r²SCAN run on WCoPt (Imm2, #44) finished: maximum first-shell bond length around platinum = 2.716 angstrom
r²SCAN run on TiIrRhPt (Pmmm, #47) finished: maximum first-shell bond length around platinum = 2.745 angstrom
HSE06 run on Na2PtSe2 (Cmc2_1, #36) finished: maximum first-shell bond length around platinum = 2.473 angstrom
r²SCAN run on NbNiPt (C2/c, #15), +3% biaxial strain in the (001) plane finished: maximum first-shell bond length around platinum = 2.863 angstrom, strain perpendicular to the (001) plane = -2.169 %
r²SCAN run on MoPt3 (Pmmn, #59), +0.8% biaxial strain in the (100) plane finished: maximum first-shell bond length around platinum = 2.874 angstrom, strain perpendicular to the (100) plane = -0.652 %
r²SCAN run on CaPtPb2O6 (Cmmm, #65), +4.5% uniaxial strain along [100] finished: maximum first-shell bond length around platinum = 2.003 angstrom, strain averaged over the two transverse directions = -1.319 %
r²SCAN run on Nb4Mo3Pt (Pmmm), +3% biaxial strain in the (001) plane finished: maximum first-shell bond length around platinum = 3.358 angstrom, strain perpendicular to the (001) plane = -2.998 %
r2SCAN+D3(BJ) run on HfTa2Pt2S10 (C2/m, #12), -0.75% biaxial strain in the (100) plane finished: maximum first-shell bond length around platinum = 2.413 angstrom, strain perpendicular to the (100) plane = 0.728 %